Simulation summary

* MnNbO₄ (P1̄, #2): r2SCAN+U density 5.29 g/cm^3; vs experimental value: MnNbO4 (rutile, P42/mnm): density = 5.02 g/cm³ (293 K, pycnometry)
* SrGaSi (P6̄m2, #187): PBE density 4.24 g/cm^3, ΔE vs. competing phases -26 meV atom⁻¹, cohesive energy Ec 3.39 eV atom⁻¹, electronic density of states at the Fermi level N(EF) 0.37 per eV per atom